DFT results

Within PBE, HfV2TaN4 (space group P3m1) is found to have a mass density of 10.71 g/cm3, an average nearest-neighbor distance of 2.139 angstrom, an a of 2.937 angstrom, a unit-cell parameter c of 21.48 angstrom and a mean distance d_avg of the 6 nearest atoms from the V site of 2.115 angstrom.